Simulation summary

[vdW-DF2] SnCdNa2Cl6 in R3 (remark: doubtful): electron effective mass = 0.98 m_e
[DFT (PBEsol)] L10 PtCo (remark: without LO-TO splitting): highest zone-center phonon = 224 cm-1